Computed values

crystal, symmetry, theory, density of states within about 0.4 eV of the Fermi energy [states/eV per atom]
Au5AgSb, P4/mmm, HSE06, 0.302